Computed values

Compound; Space group; Method; Remark; Energy of mixing from NaGaTe2 and KGaTe2 in the R-3m structure [meV/atom]
KNa2Ga3Te6 (potassium sodium gallium telluride); C2/m; r2SCAN; doubtful: the cell and its end members may not have kept one structure; 6.380